Calculated properties

rev-vdW-DF2//r2SCAN+rVV10 predicts that the reaction O-H* + InMe3 → O-InMe2* + CH4 (InMe3 = trimethylindium) at a full inhibitor layer of (dimethylamino)trimethylsilane (bound by SiMe3(NMe2) + H* → SiC3H9* + C2H7N; 2.8 per nm²), less one molecule per cell, on a-SiO2 slab with 4.1 surface OH per nm² (A = 1.45 nm² per cell) (remark: not checked against measurements; one patch of a glass that a learned potential made; the slab has a lower form) has a transition-state energy relative to the separated reactants of 0.19 eV, an Ea from the adsorbed state of 0.73 eV, a ΔETS = ETS(with inhibitor) − ETS(without inhibitor), best site on each surface of 0.69 eV, an E(adsorbed products) − E(separated reactants) of -1.51 eV and a reaction energy to the fully separated products, referenced to the separated reactants of -1.32 eV.